{"formula": "Nb3WV2C6", "sg": "Pm", "xc": "rMS-RPBEl", "density of states within about 0.4 eV of the Fermi level [states/eV per atom]": 0.433}
{"formula": "orthorhombic Hf3TiN", "sg": "Amm2", "xc": "r²SCAN", "density of states within about 0.4 eV of the Fermi level [states/eV per atom]": 0.631}
{"formula": "EuRhAl4Si2", "sg": "P4/mmm", "case": "Ir substituting for Rh, 1 in 4", "xc": "r²SCAN", "density of states within about 0.4 eV of the Fermi level [states/eV per atom]": 0.427, "spin polarisation near the Fermi level [%]": 46.55, "net spin moment of the cell [μB]": 27.43, "largest spin moment on one atom [μB]": 6.825}
{"formula": "orthorhombic Ru7IrSi8", "sg": "Fmmm", "case": "neutral Ru vacancy (site 2 of 3), 32-atom cell", "xc": "HSE06", "remark": "doubtful", "density of states within about 0.4 eV of the Fermi level [states/eV per atom]": 0.129}
{"formula": "cubic ordered Mg0.5Zn0.5Ni2", "sg": "F-43m", "case": "neutral Ni antisite on the Zn site, 24-atom cell", "xc": "SCAN+rVV10", "density of states within about 0.4 eV of the Fermi level [states/eV per atom]": 0.986}
{"formula": "trigonal HfZr3Se6Te2", "sg": "P3m1", "case": "Bi dopant on a Se site (site 2 of 6), 1 in 18", "xc": "HSE06+D3(BJ)", "density of states within about 0.4 eV of the Fermi level [states/eV per atom]": 0.157}
{"formula": "tetragonal NiCu2In", "sg": "P4/mmm", "case": "neutral Ni antisite on the Cu site, 32-atom cell", "xc": "HSE03", "density of states within about 0.4 eV of the Fermi level [states/eV per atom]": 0.359}
{"formula": "tetragonal HfTaAg", "sg": "P4/nmm", "case": "Mo dopant on a Ta site, 1 in 8", "xc": "r²SCAN", "density of states within about 0.4 eV of the Fermi level [states/eV per atom]": 0.755}